Computed values

Compound & Space group & Case & Theory & Result \\
\hline
Dy2CoGa8 & P4/mmm & (100) surface, ending in 5 Ga over Dy2CoGa3 & r²SCAN & workfunction 4.55 eV \\
RbAgSe4 & P212121 & phosphorus substitutional on selenium (P_Se), site 4a at 0.14 0.36 0.82 & r2SCAN+rVV10 with HSE06 band edges & zero-phonon transition energy for hole capture by the q = -1 defect 1.04 eV; lattice relaxation energy for hole capture by the -1 charge state 0.28 eV; average phonon energy for hole capture in charge state -1 19 meV; lower limit of the Huang-Rhys parameter for hole capture at q = -1 14.3; classical activation barrier to radiationless hole capture at a centre of charge -1 0.52 eV; emission peak energy for radiative hole capture in charge state -1 0.76 eV \\